When LuCu₂ in Imma is calculated with DFT-r2SCAN (remark: not checked against measurements), the squared Drude plasma energy (along a) is 37.9 eV², the squared Drude plasma energy (along b) is 20.4 eV² and the squared Drude plasma energy (along c) is 17.7 eV².